Calculated properties

LaScGa2Al2 (P-3m1) | DFT (r2SCAN) | per-atom electron population of the occupied Ga(4s) states: 1.0 | normalized first moment of the occupied Ga 4s projected density of states about E_F: -7.19 eV | per-atom electron population of the occupied Ga(4p) states: 2.3 | normalized first moment of the occupied Ga 4p projected density of states about E_F: -3.06 eV | per-atom electron population of the occupied Al(3p) states: 2.1 | normalized first moment of the occupied Al 3p projected density of states about E_F: -3.34 eV
LiAgNpCl6 (P-31c) | r²SCAN+rVV10 | average volume per atom: 24 Å³/atom